Computed values

Si(111) surface with Br termination, reaction H2(g) + Br* → H* + HBr(g) (exchange with a surface group; the two bonds swap partners) at a surface Si atom, 1.15 nm² supercell; transition-state theory on HSE06-D3(BJ)//r2SCAN+rVV10 with a ωB97M-V cluster correction (remark: not checked against measurements; a higher saddle may lie on the way); log10 of the rate of crossing the barrier in s⁻¹ (from the gas at 1 Torr, per free site, 400 °C) -14.6; log10 of the rate of crossing the barrier in s⁻¹ (from the gas at 1 Torr, per free site, 600 °C) -10.3; log10 of the rate of crossing the barrier in s⁻¹ (from the gas at 1 Torr, per free site, 800 °C) -7.6; log10 of the rate of crossing the barrier in s⁻¹ (from the gas at 1 Torr, per free site, 1000 °C) -5.8
a-SiO₂ with 4.1 OH/nm², reaction O-H* + SiH2I2 → O-SiH2I* + HI (first ligand exchange), 1.45 nm² supercell; transition-state theory on HSE06-D3(BJ)//r2SCAN+rVV10 (remark: r2SCAN+rVV10 missed its lab check on barriers; one patch of a glass that a learned potential made); log10 of the rate of crossing the barrier in s⁻¹ (from the gas at 1 Torr, per free site, 200 °C) -1.8; log10 of the rate of crossing the barrier in s⁻¹ (from the gas at 1 Torr, per free site, 300 °C) -1.5; log10 of the rate of crossing the barrier in s⁻¹ (from the gas at 1 Torr, per free site, 400 °C) -1.3; log10 of the rate constant of crossing the barrier in s⁻¹ (from the adsorbed state, 100 °C) -2.2; log10 of the rate constant of crossing the barrier in s⁻¹ (from the adsorbed state, 200 °C) 0.7; log10 of the rate constant of crossing the barrier in s⁻¹ (from the adsorbed state, 300 °C) 2.5